MACE-MPA-0 (machine-learned potential) predicts that Al12AgCuPt2Ru2 (#107) (remark: doubtful: the cell and its end members may not have kept one structure) has a mixing enthalpy with respect to P4mm RuPtCuAl6 and P4mm RuPtAgAl6 of 5.394 meV/atom.